When a free-standing (-101) film of 8 cation layers cut from monoclinic (P21/c) HfO2 (in-plane lattice relaxed, with areas as cut, bare) is calculated with one-shot HSE06 on r2SCAN+rVV10 orbitals and geometries (remark: not checked against measurements; the k-mesh can miss a band edge), the mean electron affinity χ of the two faces, referenced to the bulk conduction band minimum is 2.10 eV.

When a free-standing (110) film of 10 cation layers cut from polar orthorhombic (Pca21) ZrO2 (polar axis c, bare) is calculated with one-shot HSE06 on r2SCAN+rVV10 orbitals and geometries (remark: not checked against measurements; the k-mesh can miss a band edge), the mean electron affinity χ of the two faces, referenced to the bulk conduction band minimum is 1.25 eV.